Relaxed structures from a DFT study of a free-standing (-111) film of 6 cation layers cut from monoclinic (P21/c) Hf0.5Zr0.5O2; Hf and Zr in alternate planes, bare, doped with 2 Lu for Hf and 1 O vacancy per 44 Å² cell

They can include metastable forms, forms that only their symmetry keeps from distorting, and reference structures, such as a clean host or a free molecule. Many lattices were held, and may come from another functional. Learned potentials proposed many of the starting structures, and made any amorphous part.

A film (10 Hf, 2 Lu, 47 O and 12 Zr atoms), relaxed in r2SCAN+rVV10:
71
Lattice="6.7262 0 0 3.2387 6.5365 0 0 0 31.9" pbc="T T F"
O 8.499 4.367 7.024
O 5.556 3.518 7.47
O 0.27 0.187 7.573
O 3.402 2.325 7.877
Zr 3.534 4.461 7.885
Hf 5.39 1.571 8.186
O 7.277 6.506 8.221
Zr 2.078 0.864 8.451
Hf 7.138 4.457 8.474
O 7.339 2.317 8.965
O 5.163 5.415 9.168
O 2.359 4.529 9.512
O 5.125 1.878 10.14
O 2.372 1.149 10.53
O 6.887 4.26 10.748
Zr 7.108 2.074 11.073
O 0.196 0.015 11.173
Hf 5.379 5.634 11.3
Zr 8.85 5.002 11.494
O 4.092 4.084 11.639
Hf 3.858 2.065 11.77
O 7.332 6.423 12.064
O 1.904 2.968 12.286
O 5.789 2.158 12.638
O 5.152 6.081 13.314
O 9.094 5.273 13.703
O 3.623 1.855 13.905
Zr 7.101 6.184 14.218
O 6.914 4.14 14.311
Hf 2.13 3.266 14.477
Zr 5.609 2.59 14.642
O 0.842 1.695 14.771
Hf 3.868 6.206 14.902
O 4.1 4.015 15.213
O 5.384 0.581 15.437
O 5.803 6.283 15.809
O 1.909 3.678 16.458
O 5.86 2.874 16.853
O 3.624 5.993 17.054
Zr 3.884 3.792 17.356
O 3.685 1.746 17.485
Hf 5.622 0.861 17.632
Zr 2.371 0.197 17.813
O 7.573 5.83 17.935
Hf 7.345 3.803 18.054
O 0.857 1.615 18.378
O 5.382 4.721 18.599
O 2.566 3.884 18.915
O 5.415 1.237 19.637
O 2.617 0.478 20.04
O 7.111 3.592 20.2
Zr 7.337 1.388 20.552
O 3.699 5.88 20.693
Hf 5.623 5.005 20.821
Zr 2.381 4.313 20.889
O 4.326 3.422 21.032
Hf 4.139 1.408 21.237
O 7.609 5.748 21.471
O 2.132 2.315 21.767
O 6.083 1.559 22.164
O 5.493 5.266 22.879
O 2.554 4.555 23.024
O 3.831 1.104 23.311
Zr 7.494 5.485 23.577
Zr 2.354 2.501 23.908
Lu 5.778 1.913 24.246
O 7.242 3.591 24.344
Lu 3.946 5.422 24.339
O 1.198 1.012 24.576
O 4.011 3.281 24.876
O 8.764 6.363 24.876

A film (10 Hf, 2 Lu, 47 O and 12 Zr atoms), relaxed in r2SCAN+rVV10:
71
Lattice="6.7262 0 0 3.2387 6.5365 0 0 0 31.9" pbc="T T F"
O 8.501 4.358 7.021
O 5.558 3.509 7.465
O 0.272 0.178 7.565
O 3.404 2.315 7.872
Zr 3.535 4.451 7.882
Hf 5.392 1.561 8.181
O 7.279 6.496 8.219
Zr 2.079 0.855 8.446
Hf 7.139 4.447 8.469
O 7.34 2.307 8.961
O 5.163 5.406 9.163
O 2.36 4.518 9.509
O 5.125 1.874 10.135
O 2.372 1.142 10.526
O 6.888 4.253 10.743
Zr 7.108 2.067 11.069
O 0.196 0.008 11.164
Hf 5.38 5.627 11.295
Zr 8.85 4.996 11.488
O 4.093 4.078 11.636
Hf 3.858 2.06 11.765
O 7.332 6.418 12.058
O 1.904 2.963 12.281
O 5.79 2.15 12.635
O 5.151 6.081 13.307
O 9.094 5.27 13.697
O 3.622 1.852 13.9
Zr 7.102 6.181 14.211
O 6.914 4.137 14.303
Hf 2.129 3.263 14.472
Zr 5.607 2.588 14.639
O 0.841 1.693 14.77
Hf 3.866 6.204 14.895
O 4.099 4.013 15.209
O 5.382 0.579 15.432
O 5.803 6.278 15.798
O 1.908 3.679 16.454
O 5.86 2.875 16.85
O 3.623 5.998 17.047
Zr 3.88 3.795 17.352
O 3.684 1.748 17.475
Hf 5.619 0.865 17.631
Zr 2.37 0.198 17.796
O 7.571 5.834 17.925
Hf 7.345 3.81 18.05
O 0.859 1.619 18.372
O 5.38 4.725 18.587
O 2.566 3.891 18.914
O 5.415 1.25 19.638
O 2.619 0.475 20.008
O 7.106 3.595 20.191
Zr 7.358 1.393 20.526
O 3.691 5.894 20.683
Hf 5.618 5.013 20.803
Zr 2.38 4.31 20.898
O 4.334 3.431 21.038
Hf 4.112 1.414 21.222
O 7.606 5.75 21.454
O 2.145 2.307 21.708
O 6.093 1.608 22.181
O 5.471 5.365 22.843
O 2.54 4.571 23.04
O 3.887 1.095 23.289
Zr 7.468 5.479 23.561
Lu 2.361 2.495 23.911
Zr 5.795 1.891 24.185
O 7.113 3.588 24.283
Lu 3.959 5.412 24.324
O 1.012 1.014 24.569
O 4.255 3.26 24.814
O 8.71 6.4 24.879

A film (10 Hf, 2 Lu, 47 O and 12 Zr atoms), relaxed in r2SCAN+rVV10:
71
Lattice="6.7262 0 0 3.2387 6.5365 0 0 0 31.9" pbc="T T F"
O 8.491 4.374 7.015
O 5.549 3.525 7.461
O 0.263 0.194 7.564
O 3.395 2.331 7.866
Zr 3.526 4.468 7.876
Hf 5.383 1.578 8.178
O 7.27 6.513 8.217
Zr 2.071 0.872 8.442
Hf 7.131 4.463 8.465
O 7.332 2.323 8.958
O 5.155 5.422 9.158
O 2.352 4.534 9.503
O 5.117 1.887 10.132
O 2.364 1.157 10.522
O 6.88 4.268 10.739
Zr 7.099 2.082 11.066
O 0.187 0.024 11.164
Hf 5.372 5.642 11.29
Zr 8.842 5.01 11.484
O 4.083 4.092 11.628
Hf 3.85 2.075 11.761
O 7.324 6.432 12.054
O 1.896 2.977 12.278
O 5.78 2.167 12.631
O 5.143 6.085 13.303
O 9.086 5.279 13.694
O 3.613 1.864 13.896
Zr 7.094 6.191 14.205
O 6.906 4.148 14.308
Hf 2.119 3.273 14.472
Zr 5.598 2.598 14.638
O 7.557 1.702 14.76
Hf 3.858 6.212 14.891
O 4.089 4.022 15.211
O 5.373 0.588 15.428
O 5.794 6.297 15.792
O 1.899 3.677 16.456
O 5.851 2.878 16.848
O 3.614 6.001 17.041
Zr 3.868 3.798 17.358
O 3.677 1.754 17.491
Hf 5.613 0.868 17.622
Zr 2.363 0.198 17.791
O 7.561 5.838 17.913
Hf 7.336 3.813 18.052
O 0.853 1.62 18.366
O 5.374 4.729 18.583
O 2.549 3.909 18.92
O 5.422 1.233 19.635
O 2.597 0.486 20.015
O 7.099 3.576 20.196
Zr 7.351 1.383 20.517
O 3.683 5.887 20.696
Hf 5.612 4.996 20.818
Zr 2.359 4.325 20.914
O 4.311 3.406 21.007
Hf 4.115 1.389 21.206
O 7.593 5.756 21.438
O 2.121 2.296 21.758
O 6.1 1.584 22.186
O 5.432 5.247 22.831
O 2.534 4.515 23.066
O 3.877 1.16 23.283
Lu 7.43 5.499 23.609
Zr 2.377 2.506 23.875
Zr 5.811 1.88 24.175
Lu 3.958 5.402 24.304
O 7.196 3.451 24.37
O 1.226 0.981 24.475
O 4.139 3.225 24.83
O 8.848 6.517 24.885

A film (10 Hf, 2 Lu, 47 O and 12 Zr atoms), relaxed in r2SCAN+rVV10:
71
Lattice="6.7262 0 0 3.2387 6.5365 0 0 0 31.8" pbc="T T F"
O 8.518 4.356 6.98
O 5.571 3.521 7.43
O 0.284 0.204 7.531
Zr 3.548 4.478 7.847
O 3.417 2.358 7.914
O 7.272 6.519 8.119
Hf 5.403 1.58 8.151
Zr 2.09 0.872 8.418
Hf 7.152 4.473 8.426
O 7.355 2.329 8.941
O 5.177 5.426 9.128
O 2.353 4.613 9.458
O 5.15 1.821 10.112
O 2.388 1.134 10.503
O 6.904 4.266 10.707
Zr 7.118 2.072 11.045
O 0.221 0.025 11.22
Hf 5.397 5.627 11.268
O 4.086 4.072 11.518
Zr 8.866 4.995 11.456
Hf 3.877 2.065 11.735
O 7.354 6.416 12.054
O 1.918 2.968 12.25
O 5.79 2.254 12.593
O 5.192 5.927 13.301
O 9.111 5.216 13.681
O 3.647 1.829 13.859
Zr 7.122 6.146 14.192
Hf 2.152 3.215 14.451
O 6.954 4.127 14.473
O 0.826 1.638 14.588
Zr 5.627 2.548 14.631
Hf 3.891 6.166 14.871
O 4.117 3.966 15.232
O 5.404 0.54 15.416
O 5.801 6.458 15.745
O 1.987 3.336 16.47
O 5.85 2.727 16.847
O 3.67 5.903 17.005
Zr 3.875 3.676 17.392
Hf 5.672 0.728 17.635
O 7.538 5.709 17.643
Zr 2.396 0.091 17.778
O 3.789 1.667 17.959
Hf 7.394 3.706 18.018
O 0.878 1.546 18.373
O 5.423 4.62 18.561
O 2.539 4.048 18.864
O 5.679 0.485 19.689
O 2.424 0.189 19.982
O 7.128 3.434 20.138
Zr 0.678 1.269 20.543
O 4.244 3.384 20.819
Zr 5.639 4.76 20.8
Lu 4.124 1.289 20.969
Lu 2.306 4.299 20.969
O 7.411 5.714 21.629
O 2.112 2.163 21.793
O 3.931 5.83 21.769
O 6.123 1.754 22.026
O 5.798 4.315 23.079
O 4 1.215 23.184
O 8.853 4.299 23.242
Zr 7.318 5.765 23.635
Hf 2.368 2.304 23.835
Hf 3.947 5.318 23.777
Zr 5.695 2.275 23.881
O 5.902 0.038 24.41
O 2.185 0.06 24.375
O 3.988 3.343 24.664
O 7.398 2.535 24.82

A film (10 Hf, 2 Lu, 47 O and 12 Zr atoms), relaxed in r2SCAN+rVV10:
71
Lattice="6.7262 0 0 3.2387 6.5365 0 0 0 31.9" pbc="T T F"
O 8.51 4.382 7.02
O 5.563 3.545 7.469
O 0.278 0.225 7.568
O 3.409 2.377 7.938
Zr 3.541 4.5 7.886
O 4.029 0.004 8.166
Hf 5.396 1.602 8.188
Zr 2.084 0.895 8.454
Hf 7.145 4.495 8.465
O 7.348 2.351 8.975
O 5.169 5.449 9.166
O 2.349 4.624 9.5
O 5.141 1.853 10.147
O 2.38 1.161 10.538
O 6.896 4.289 10.745
Zr 7.112 2.097 11.079
O 0.212 0.049 11.247
Hf 5.388 5.652 11.304
Zr 8.859 5.02 11.497
O 4.081 4.097 11.566
Hf 3.867 2.09 11.773
O 7.345 6.441 12.09
O 1.91 2.991 12.292
O 5.785 2.265 12.63
O 5.181 5.965 13.335
O 9.106 5.243 13.721
O 3.638 1.859 13.899
Zr 7.111 6.175 14.23
Hf 2.145 3.246 14.499
O 6.947 4.152 14.49
O 7.55 1.67 14.648
Zr 5.621 2.577 14.662
Hf 3.887 6.193 14.911
O 4.112 3.991 15.273
O 5.397 0.568 15.446
O 5.795 6.465 15.786
O 1.979 3.412 16.525
O 5.848 2.764 16.871
O 3.658 5.925 17.043
Zr 3.886 3.713 17.426
Hf 5.658 0.764 17.646
O 7.534 5.739 17.693
Zr 2.386 0.107 17.832
O 3.763 1.708 17.942
Hf 7.38 3.736 18.067
O 0.864 1.565 18.383
O 5.428 4.621 18.578
O 2.544 4.136 18.967
O 5.638 0.571 19.693
O 2.406 0.244 20.026
O 7.2 3.401 20.178
Zr 0.64 1.244 20.561
O 4.11 3.333 20.893
Lu 5.626 4.748 20.859
Lu 4.104 1.248 21.024
Zr 2.299 4.174 21.032
O 7.502 5.67 21.66
O 3.8 5.778 21.794
O 2.056 2.16 21.866
O 6.102 1.779 22.064
O 3.98 1.185 23.223
O 5.78 4.315 23.184
O 2.111 4.251 23.27
Zr 7.311 5.737 23.664
Hf 3.921 5.292 23.807
Hf 2.342 2.252 23.916
Zr 5.67 2.266 23.923
O 2.139 0.07 24.39
O 5.876 0 24.458
O 3.95 3.309 24.717
O 7.366 2.518 24.88

A film (10 Hf, 2 Lu, 47 O and 12 Zr atoms), relaxed in r2SCAN+rVV10:
71
Lattice="6.7262 0 0 3.2387 6.5365 0 0 0 31.9" pbc="T T F"
O 8.514 4.402 7.012
O 5.567 3.569 7.462
O 0.281 0.254 7.565
Zr 3.543 4.53 7.879
O 3.413 2.411 7.96
O 4.028 0.032 8.14
Hf 5.399 1.629 8.185
Zr 2.088 0.92 8.453
Hf 7.148 4.523 8.457
O 7.352 2.379 8.976
O 5.175 5.474 9.161
O 2.346 4.676 9.489
O 5.148 1.86 10.148
O 2.384 1.18 10.538
O 6.9 4.312 10.741
Zr 7.114 2.12 11.08
O 0.219 0.073 11.263
Hf 5.392 5.672 11.305
O 4.079 4.116 11.541
Zr 8.863 5.043 11.488
Hf 3.875 2.109 11.771
O 7.35 6.46 12.09
O 1.916 3.013 12.286
O 5.785 2.307 12.63
O 5.189 5.957 13.338
O 9.105 5.257 13.717
O 3.644 1.865 13.894
Zr 7.118 6.184 14.229
Hf 2.148 3.252 14.479
O 6.954 4.163 14.524
O 7.548 1.671 14.608
Zr 5.626 2.577 14.675
Hf 3.881 6.205 14.91
O 4.111 4.003 15.261
O 5.397 0.575 15.468
O 5.796 6.492 15.779
O 1.987 3.336 16.505
O 5.86 2.759 16.893
O 3.658 5.947 17.036
Zr 3.878 3.708 17.404
Hf 5.659 0.743 17.727
O 7.534 5.735 17.714
Zr 2.387 0.165 17.803
O 3.796 1.699 17.927
Hf 7.405 3.721 18.047
O 0.825 1.554 18.451
O 5.414 4.683 18.562
O 2.564 4.065 18.89
O 5.661 0.438 19.85
O 2.463 0.311 19.984
O 7.124 3.46 20.146
Zr 0.679 1.317 20.649
Zr 5.613 4.838 20.679
O 4.275 3.429 20.926
Lu 2.305 4.414 20.992
Lu 4.09 1.284 21.236
O 2.129 2.313 21.797
O 7.177 5.525 21.84
O 4.196 5.958 21.893
O 6.05 1.749 22.175
O 2.436 4.542 23.156
O 3.865 1.112 23.421
Hf 2.395 2.576 23.801
Zr 7.4 5.548 23.938
Hf 3.979 5.65 24.004
Zr 5.799 1.99 24.134
O 1.057 1.114 24.241
O 7.234 3.481 24.338
O 4.192 3.383 24.552
O 5.724 5.585 24.877
O 8.965 6.482 24.888

A film (10 Hf, 2 Lu, 47 O and 12 Zr atoms), relaxed in r2SCAN+rVV10:
71
Lattice="6.7262 0 0 3.2387 6.5365 0 0 0 31.9" pbc="T T F"
O 8.524 4.411 7.001
O 5.577 3.576 7.451
O 0.291 0.26 7.553
O 3.423 2.416 7.94
Zr 3.553 4.535 7.868
O 4.04 0.038 8.134
Hf 5.409 1.636 8.173
Zr 2.098 0.927 8.44
Hf 7.158 4.529 8.447
O 7.362 2.385 8.962
O 5.185 5.481 9.15
O 2.358 4.675 9.479
O 5.158 1.873 10.135
O 2.395 1.189 10.525
O 6.911 4.318 10.73
Zr 7.126 2.128 11.066
O 0.229 0.079 11.243
Hf 5.403 5.68 11.294
O 4.093 4.123 11.539
Zr 8.874 5.051 11.477
Hf 3.886 2.116 11.76
O 7.361 6.467 12.076
O 1.927 3.021 12.275
O 5.799 2.303 12.62
O 5.199 5.981 13.325
O 9.116 5.271 13.706
O 3.655 1.873 13.884
Zr 7.129 6.196 14.218
Hf 2.16 3.265 14.467
O 6.965 4.172 14.49
O 0.839 1.685 14.615
Zr 5.641 2.588 14.661
Hf 3.891 6.216 14.9
O 4.128 4.013 15.239
O 5.41 0.591 15.457
O 5.806 6.479 15.772
O 2 3.385 16.493
O 5.877 2.793 16.889
O 3.662 5.946 17.022
Zr 3.901 3.73 17.379
Hf 5.661 0.762 17.71
O 7.551 5.735 17.705
Zr 2.399 0.175 17.791
O 3.787 1.712 17.829
Hf 7.436 3.726 18.049
O 0.842 1.538 18.413
O 5.42 4.697 18.579
O 2.604 4.085 18.896
O 5.529 0.546 19.839
O 2.603 0.311 20.003
O 7.181 3.498 20.161
Lu 0.697 1.304 20.641
Zr 5.67 4.828 20.661
O 4.35 3.288 20.843
Lu 2.359 4.343 20.996
Zr 4.125 1.271 21.251
O 2.233 2.282 21.813
O 7.249 5.54 21.827
O 4.24 5.794 21.911
O 5.988 1.667 22.225
O 2.43 4.482 23.185
O 3.845 1.046 23.395
Hf 2.386 2.521 23.817
Zr 7.406 5.487 23.934
Hf 3.985 5.589 24.002
O 1.053 1.049 24.239
Zr 5.789 1.927 24.168
O 7.222 3.419 24.334
O 4.179 3.299 24.583
O 5.727 5.517 24.875
O 8.95 6.427 24.899

A film (10 Hf, 2 Lu, 47 O and 12 Zr atoms), relaxed in r2SCAN+rVV10:
71
Lattice="6.7262 0 0 3.2387 6.5365 0 0 0 32.3" pbc="T T F"
O 8.549 4.342 7.022
O 5.605 3.491 7.463
O 0.318 0.157 7.569
O 3.451 2.295 7.87
Zr 3.584 4.433 7.883
Hf 5.439 1.544 8.182
O 7.328 6.477 8.23
Zr 2.126 0.837 8.446
Hf 7.187 4.427 8.469
O 7.386 2.288 8.958
O 5.211 5.387 9.163
O 2.41 4.489 9.51
O 5.172 1.864 10.135
O 2.417 1.128 10.525
O 6.934 4.234 10.742
Zr 7.154 2.051 11.068
O 3.479 6.527 11.152
Hf 5.427 5.611 11.291
Zr 8.896 4.981 11.487
O 4.142 4.063 11.646
Hf 3.905 2.043 11.763
O 7.376 6.401 12.05
O 1.95 2.948 12.284
O 5.838 2.119 12.636
O 5.194 6.083 13.299
O 9.135 5.262 13.691
O 3.664 1.837 13.897
Zr 7.145 6.169 14.206
O 6.958 4.121 14.28
Hf 2.172 3.252 14.468
Zr 5.646 2.584 14.636
O 0.892 1.686 14.794
Hf 3.91 6.19 14.886
O 4.134 4.005 15.19
O 5.424 0.569 15.427
O 5.85 6.234 15.794
O 1.949 3.718 16.457
O 5.895 2.88 16.827
O 3.652 5.994 17.033
O 3.708 1.734 17.389
Zr 3.915 3.789 17.353
Hf 5.655 0.867 17.6
Zr 2.385 0.213 17.781
Hf 7.388 3.797 18.03
O 7.63 5.842 18.009
O 0.862 1.627 18.33
O 5.414 4.717 18.516
O 2.696 3.853 19.004
O 5.362 1.38 19.609
O 2.599 0.511 19.965
O 7.176 3.663 20.137
Lu 7.366 1.492 20.539
Lu 5.645 5.055 20.716
O 3.632 5.868 20.76
Zr 8.948 4.519 20.922
Zr 4.109 1.262 21.171
O 2.498 2.554 21.639
O 7.529 5.835 21.583
O 5.8 2.177 22.046
O 5.431 5.08 22.835
O 2.465 4.602 23.101
O 3.821 1.107 23.362
O 1.006 1.041 23.618
Hf 2.398 2.628 23.746
Zr 5.774 1.968 24.044
Zr 7.212 5.533 23.966
Hf 4.097 5.561 24.237
O 7.293 3.429 24.45
O 4.112 3.329 24.678
O 5.706 0.024 24.818
O 5.775 5.805 25.278

A film (10 Hf, 2 Lu, 47 O and 12 Zr atoms), relaxed in r2SCAN+rVV10:
71
Lattice="6.7262 0 0 3.2387 6.5365 0 0 0 31.9" pbc="T T F"
O 8.517 4.411 6.99
O 5.57 3.575 7.44
O 0.285 0.256 7.539
O 3.416 2.409 7.916
Zr 3.547 4.532 7.857
O 4.035 0.034 8.133
Hf 5.402 1.633 8.161
Zr 2.091 0.925 8.426
Hf 7.152 4.525 8.436
O 7.354 2.381 8.948
O 5.177 5.478 9.137
O 2.354 4.661 9.47
O 5.148 1.879 10.121
O 2.386 1.188 10.511
O 6.903 4.316 10.717
Zr 7.117 2.126 11.054
O 0.219 0.076 11.222
Hf 5.395 5.679 11.276
O 4.086 4.123 11.533
Zr 8.866 5.047 11.467
Hf 3.873 2.116 11.748
O 7.351 6.467 12.06
O 1.917 3.018 12.264
O 5.789 2.293 12.607
O 5.188 5.987 13.308
O 9.108 5.27 13.695
O 3.642 1.877 13.873
Zr 7.118 6.197 14.199
Hf 2.148 3.266 14.474
O 6.951 4.173 14.459
O 7.554 1.686 14.62
Zr 5.625 2.6 14.643
Hf 3.888 6.212 14.882
O 4.113 4.012 15.242
O 5.396 0.591 15.433
O 5.802 6.468 15.76
O 1.969 3.419 16.493
O 5.867 2.788 16.863
O 3.657 5.953 17.007
Zr 3.877 3.739 17.406
Hf 5.653 0.787 17.623
O 7.543 5.757 17.697
Zr 2.393 0.127 17.789
O 3.759 1.717 17.843
Hf 7.4 3.751 18.061
O 0.847 1.538 18.398
O 5.423 4.672 18.575
O 2.56 4.127 18.903
O 5.564 0.664 19.729
O 2.505 0.333 20.022
O 7.178 3.39 20.164
Zr 0.666 1.288 20.561
Lu 5.642 4.766 20.825
O 4.19 3.243 20.852
Lu 2.301 4.243 21.025
Zr 4.11 1.294 21.082
O 7.463 5.739 21.689
O 3.879 5.798 21.793
O 2.084 2.106 21.897
O 6.089 1.739 22.072
O 3.997 1.212 23.224
O 5.806 4.3 23.188
O 2.115 4.266 23.311
Zr 7.322 5.735 23.684
Hf 3.942 5.307 23.796
Hf 2.353 2.275 23.934
Zr 5.692 2.279 23.95
O 2.174 0.067 24.41
O 5.897 0.026 24.45
O 3.978 3.313 24.73
O 7.382 2.518 24.91

A film (10 Hf, 2 Lu, 47 O and 12 Zr atoms), relaxed in r2SCAN+rVV10:
71
Lattice="6.7262 0 0 3.2387 6.5365 0 0 0 32.4" pbc="T T F"
O 8.52 4.37 7.013
O 5.572 3.531 7.464
O 0.292 0.191 7.576
O 3.423 2.339 7.896
Zr 3.556 4.476 7.869
Hf 5.407 1.582 8.195
O 7.295 6.513 8.218
Zr 2.097 0.876 8.461
Hf 7.156 4.463 8.465
O 7.356 2.325 8.962
O 5.184 5.425 9.18
O 2.377 4.546 9.491
O 5.149 1.878 10.149
O 2.383 1.162 10.538
O 6.901 4.254 10.739
Zr 7.121 2.077 11.084
O 0.227 0.016 11.211
Hf 5.404 5.643 11.304
Zr 8.866 4.987 11.459
O 4.118 4.085 11.617
Hf 3.879 2.077 11.788
O 7.356 6.428 12.001
O 1.914 2.971 12.288
O 5.823 2.157 12.669
O 5.18 6.043 13.387
O 9.107 5.22 13.638
O 3.642 1.892 13.907
Lu 7.207 6.207 14.128
O 6.94 4.124 14.443
Hf 2.135 3.248 14.515
Zr 5.634 2.617 14.69
O 0.943 1.647 14.829
Zr 3.767 6.174 14.794
O 4.1 4.021 15.251
O 5.439 0.609 15.397
O 1.96 3.644 16.523
O 5.846 2.923 16.894
O 4.032 6.064 16.886
Zr 3.881 3.815 17.417
O 7.316 5.797 17.458
Lu 5.628 0.825 17.618
O 3.626 1.796 17.632
Zr 2.379 0.252 18.066
Hf 7.327 3.835 18.086
O 0.858 1.663 18.515
O 5.368 4.721 18.74
O 2.502 4.275 18.936
O 5.378 1.049 19.773
O 2.58 0.42 20.119
O 7.121 3.569 20.258
Zr 7.269 1.36 20.609
Hf 5.589 4.912 20.904
O 3.691 5.881 20.923
O 4.243 3.352 21.001
Zr 2.323 4.337 21.046
Hf 4.103 1.325 21.33
O 7.51 5.687 21.662
O 2.113 2.268 21.843
O 6.001 1.685 22.241
O 5.372 5.105 22.918
O 2.534 4.479 23.212
O 3.84 1.054 23.432
Hf 2.375 2.502 23.905
Zr 7.256 5.419 23.994
O 1.068 0.939 24.244
Zr 5.805 1.79 24.239
O 7.236 3.353 24.408
Hf 4.126 5.393 24.459
O 4.124 3.197 24.844
O 8.9 6.377 24.956
O 5.872 5.558 25.387

A film (10 Hf, 2 Lu, 47 O and 12 Zr atoms), relaxed in r2SCAN+rVV10:
71
Lattice="6.7262 0 0 3.2387 6.5365 0 0 0 32.4" pbc="T T F"
O 8.526 4.363 7.011
O 5.565 3.55 7.458
O 0.289 0.236 7.573
Zr 3.547 4.521 7.885
O 3.422 2.413 8.047
O 4.014 0.018 8.079
Hf 5.403 1.608 8.179
Zr 2.095 0.901 8.478
Hf 7.149 4.512 8.451
O 7.348 2.365 8.972
O 5.186 5.456 9.182
O 9.057 4.729 9.475
O 5.169 1.753 10.155
O 2.384 1.151 10.565
O 6.903 4.283 10.735
Zr 7.098 2.092 11.077
O 0.244 0.045 11.318
Hf 5.389 5.628 11.341
O 4.059 4.066 11.502
Zr 8.859 5.045 11.48
Hf 3.927 2.057 11.786
O 7.305 6.403 12.121
O 1.915 2.997 12.284
O 5.819 2.315 12.631
O 5.177 5.749 13.43
O 9.09 5.259 13.665
O 3.625 1.784 13.877
Zr 2.106 3.174 14.331
Zr 7.108 6.134 14.301
O 0.869 1.624 14.794
Lu 5.58 2.593 14.779
O 7.111 4.153 14.888
Hf 3.823 6.144 14.982
O 5.369 0.509 15.515
O 3.697 3.928 15.498
O 5.731 6.265 15.866
O 5.77 2.826 16.995
O 3.589 5.952 17.143
O 3.558 1.784 17.527
Zr 3.957 3.809 17.593
Hf 5.57 0.826 17.697
Zr 2.349 0.195 17.869
O 7.518 5.842 17.931
Lu 7.233 3.77 18.26
O 0.815 1.547 18.476
O 5.334 4.749 18.768
O 2.534 3.9 18.981
O 5.36 1.236 19.714
O 2.579 0.461 20.12
O 7.074 3.555 20.391
Zr 7.323 1.353 20.603
O 3.628 5.871 20.775
Hf 5.585 4.983 20.924
O 4.273 3.397 21.146
Zr 2.316 4.331 21.082
Hf 4.088 1.35 21.319
O 7.523 5.73 21.646
O 2.115 2.267 21.869
O 6.032 1.549 22.243
O 5.325 5.339 22.898
O 2.543 4.53 23.211
O 3.839 1.108 23.439
Hf 2.38 2.543 23.916
Zr 7.254 5.487 23.981
Zr 5.806 1.831 24.22
O 7.192 3.415 24.253
O 1.08 1.029 24.413
Hf 4.123 5.456 24.482
O 4.132 3.259 24.833
O 8.895 6.412 24.953
O 5.886 5.559 25.389

A film (10 Hf, 2 Lu, 47 O and 12 Zr atoms), relaxed in r2SCAN+rVV10:
71
Lattice="6.7262 0 0 3.2387 6.5365 0 0 0 32.3" pbc="T T F"
O 8.49 4.381 6.975
O 5.544 3.542 7.425
O 0.264 0.203 7.538
Zr 3.526 4.487 7.83
O 3.395 2.35 7.858
Hf 5.379 1.593 8.155
O 7.267 6.525 8.176
Zr 2.07 0.886 8.421
Hf 7.126 4.475 8.428
O 7.329 2.337 8.923
O 5.156 5.437 9.142
O 2.348 4.559 9.452
O 5.123 1.89 10.109
O 2.355 1.174 10.498
O 6.872 4.267 10.703
Zr 7.096 2.091 11.043
O 0.2 0.029 11.176
Hf 5.374 5.657 11.271
Zr 8.84 4.998 11.42
O 4.089 4.098 11.575
Hf 3.85 2.092 11.745
O 7.331 6.442 11.957
O 1.887 2.985 12.248
O 5.797 2.17 12.628
O 5.156 6.043 13.356
O 9.079 5.235 13.605
O 3.619 1.904 13.864
Lu 7.178 6.226 14.072
O 6.922 4.142 14.418
Hf 2.114 3.255 14.491
Zr 5.615 2.631 14.643
O 0.915 1.647 14.78
Zr 3.729 6.174 14.774
O 4.108 4.04 15.201
O 5.394 0.621 15.393
O 1.958 3.64 16.48
O 5.896 2.907 16.831
O 3.872 6.061 16.869
O 3.734 1.795 17.437
Zr 3.898 3.821 17.38
Zr 5.631 0.879 17.594
O 7.541 5.818 17.63
Lu 2.388 0.265 17.995
Hf 7.361 3.828 18.073
O 7.51 1.66 18.456
O 5.403 4.681 18.661
O 2.555 4.03 18.944
O 5.348 1.123 19.659
O 2.568 0.466 20.106
O 7.121 3.577 20.243
Zr 7.299 1.372 20.557
O 3.661 5.878 20.734
Hf 5.592 4.948 20.828
Zr 2.329 4.343 21.018
O 4.282 3.377 21.059
Hf 4.087 1.345 21.277
O 7.525 5.713 21.592
O 2.109 2.287 21.813
O 6.025 1.595 22.183
O 5.344 5.28 22.831
O 2.551 4.527 23.165
O 3.839 1.1 23.376
Hf 2.383 2.543 23.862
Zr 7.258 5.474 23.918
Zr 5.805 1.83 24.174
O 7.208 3.406 24.237
O 1.083 1.013 24.314
Hf 4.135 5.451 24.407
O 4.141 3.243 24.78
O 8.898 6.417 24.891
O 5.89 5.564 25.325
